Simulation summary

crystal & space group & method & mean interband ε2 from 800 to 2500 nm \\
\hline
Ni2Ba3P4 & #12 & r²SCAN & 12 \\